| crystal | system | functional | remark | activation energy of the reaction from the adsorbed state, from the local Arrhenius slope at 250 °C [eV] | decadic logarithm of the rate coefficient in s⁻¹ for reaction out of the adsorbed state at 250 °C | log10 of the forward turnover frequency in s⁻¹ at 250 °C, neglecting the reverse reaction |
|---|---|---|---|---|---|---|
| clean W(110) | reaction Si(nBu)(OH)3 → Si(nBu)(OH)2* + OH* (Si(nBu)(OH)3 = butyltrihydroxysilane), 1.13 nm² cell, gas at 10 Pa | transition-state theory on rev-vdW-DF2//r2SCAN+rVV10 | this method missed its lab check on sticking probabilities; the adsorbed molecule has a nearly broken bond | 0.16 | 11.9 | 4.3 |